First-principles data

Within r2SCAN+rVV10, the ligand transfer O* + Htfac → O-H* + tfac* (tfac = trifluoroacetylacetonate), which hands tfac to a top Hf atom (originally bonded to 5 O) on clean a-HfO$_2$ (1.19 nm² surface cell) (remark: one patch of a glass that a learned potential made) is found to have a zero-point correction to the adsorption energy before reaction of 0.01 eV and a zero-point correction to ΔE$_r$, infinitely separated reactants to product of -0.01 eV. The reaction GaCl3(g) → GaCl2* + Cl* (dissociative adsorption) at the two atoms of one dimer (bare Si and bare Si) on Si(001)-(2×1) with all other surface sites capped by H (2.36 nm² surface cell) was studied in r2SCAN+rVV10, where its zero-point energy correction to the adsorption energy before reaction equals 0.02 eV. The reaction O-SiH2I* + OH → O-SiHI* + H2O (hydrogen abstraction by a radical; following O-H* + SiH2I2 → O-SiH2I* + HI; the grafted Si is bonded to one O of the surface) on (101) face of α-cristobalite (SiO$_2$) bearing 4.9 single silanols (≡Si–OH) per square nanometre (1.63 nm² supercell) was studied in r2SCAN+rVV10 (remark: no other adsorption site was searched), where its zero-point energy correction to the adsorption energy before reaction equals 0.07 eV.